- pristine RuAl (110) facet, surface Ru atom (bonded to 6 Al and 4 Ru, and to O of the adsorbate; level with the adsorbate-free surface's top heavy atom) beside reacted NO (split into N (on Al and Ru) and O (on Al and Ru)), coverage 1.00 × 10¹⁴ cm⁻²: PBEsol ΔSCF on r²SCAN+rVV10 geometries (remark: its lab check passed, but had no case like this; its calibration, in a metal, may not carry over; other products may be lower) binding energy Eb of the ruthenium 3d5/2 level with respect to the Fermi energy after calibration to one experimental line 278.70 eV
- Ru(0001) surface with a 1/4 ML p(2×2) oxygen adlayer in hcp hollow sites, surface Ru atom (bonded to 9 Ru, and to O of the adsorbate; 1.2 Å below the adsorbate-free surface's top heavy atom) beside intact adsorbed Si(OEt)4, coverage 0.99 × 10¹⁴ cm⁻²: RPBE ΔSCF on r²SCAN+rVV10 geometries (remark: its lab check passed, but had no case like this) binding energy Eb of the ruthenium 3d5/2 level with respect to the Fermi energy after calibration to one experimental line 279.61 eV, Ru 3d5/2 chemical shift referenced to the substrate's own Ru 3d5/2 line -0.39 eV